Task: estimate the HSE06 hybrid DFT result for AgAuSnO2 (space group No. 15) (keeping the AgAuPbO2 lattice).
Answer: calculated energy band gap 1.82 eV

Q: What does r2SCAN meta-GGA give for Fe7Mn3PdNi3 (space group No. 99) (remark: doubtful)?
A: The mean atomic volume is 12.5 A^3/atom.

Task: estimate the PBEsol+DMFT result for ScMnPb (space group No. 129).
Answer: long-time d-shell moment in the paramagnet (maximum over sites) 3.177 μB and largest instantaneous d-electron local moment 3.408 μB

Task: estimate the r2SCAN meta-GGA result for PbBi2O6 (space group No. 162).
Answer: directionally averaged hole effective mass (harmonic mean) 0.615 m_e, Voigt–Reuss–Hill shear modulus 36.70 GPa, VRH-averaged elastic modulus E 96.46 GPa, elastic tensor component C11 183.9 GPa and elastic tensor component C12 101.2 GPa

Q: What does GGA-PBEsol give for Li3VTe4 (space group No. 215)?
A: The electron band mass is 1.68 m_e.

Q: What does RPA@r²SCAN give for WN (space group No. 186)?
A: The formation energy is 0.01 eV/atom.
Experimentally, WN (phase not stated) has a formation enthalpy of -24 kJ/mol.

Task: estimate the DFT-LDA result for LiScTe2 (space group No. 51) (remark: doubtful: it includes the strain energy of another functional's geometry).
Answer: relative energy vs. P-3m1 ordering 59.38 meV per atom

Q: What does r²SCAN+rVV10 give for ReTe2Cl12 (space group P-1) (+1.2% uniaxial strain along [001])?
A: The magnetic moment is 0.20 μB/atom.

Q: What does DFT-LDA give for InNbO4 (space group No. 15) (keeping the BiNbO4 lattice)?
A: The calculated smallest direct gap is 2.207 eV.

Q: What does rSCAN give for Cd2Be4Se3Te3 (space group No. 156)?
A: The electron band mass is 0.20 m_e.

Task: estimate the GGA-PBEsol result for RuNi3Ti3Al (space group No. 160).
Answer: mean atomic volume 13.3 A^3/atom

Q: What does PET-MAD-S 1.6 (machine-learned potential) give for Ge2AsP (space group No. 38)?
A: The mean atomic volume is 19.2 A^3/atom.